Compound	Space group	Method	C44 [GPa]	Poisson's ratio (Hill)	Polycrystalline longitudinal sound velocity [km/s]	Transverse sound velocity vt of the polycrystalline aggregate [km/s]	θD from the mean sound velocity [K]
tetragonal ZnIn2Se4 (zinc indium selenide)	P-42m, tetragonal	PET-OMAD-S (machine-learned potential)	27.73	0.283	3.405	1.873	208.3